[SG4] hexagonal Al3Ir (space group P63/mmc): DOS within ~0.4 eV of EF = 0.231 states/eV per atom
[TM] monoclinic MoWSSe3 (space group P21/m), 2D sheet, 2-layer stack: ionisation energy = 4.97 eV